compound & space group & functional & theoretical direct gap Eg,dir [eV] \\
\hline
AgLiSiSSe2 & #4 & GGA-PBEsol & 2.004 \\